Simulation summary

| compound | symmetry | system | theory | remark | ω_max(Γ) [cm⁻¹] |
|---|---|---|---|---|---|
| Ba5Te3SSe | Cm | - | PET-OMAD-S (machine-learned potential) | without LO-TO splitting | 162 |
| orthorhombic Li₄CuNBrCl | Imm2 | -1% isotropic strain within the (010) plane | PBEsol | without LO-TO splitting | 829 |
| tetragonal Pt₄Pd₆LiNi | I4/mmm | - | MACE-MPA-0 (machine-learned potential) | without LO-TO splitting | 425 |
| SrPbP | P4/nmm | - | optB88-vdW | without LO-TO splitting | 304 |
| InPbSb2 | R-3m | - | PBEsol | without LO-TO splitting | 107 |
| trigonal Mg₃Mn₂HgTe₆ | P3m1 | - | r²SCAN | not the ground state; without LO-TO splitting | 277 |
| YCuMo2O8 | P-1 | - | MACE-MPA-0 (machine-learned potential) | without LO-TO splitting | 827 |
| SrCaAuGa | R3m | - | PBEsol | without LO-TO splitting | 187 |